rev-vdW-DF2 gives the Rh(CH₂CHCHCH) adsorbate on Rh(111) a shortest bond between an Rh atom of the adsorbate and an Rh atom of the surface of 2.47 Å, a closest C(ads)–Rh(surf) contact of 2.08 Å, a Rh–C bond distance in the adsorbate of 1.97 Å and a length of the longest C-C bond within the adsorbed species of 1.47 Å.